## Zn₂P₃Cl (C2/c)
hybrid DFT (HSE06) results
calculated energy gap: 2.5 eV

## Li₂ZnSiO₄ (lithium zinc orthosilicate) (P2₁/c)
hybrid DFT (HSE06) results
calculated energy gap: 5.8 eV

## NaBaNdGe₃O₉ (P2₁2₁2₁)
DFT (r2SCAN) results
remark: 4f levels left out
calculated energy gap: 4.3 eV

## ZrFe₂GeC (Cmcm)
hybrid DFT (HSE06) results
calculated energy gap: 0.0 eV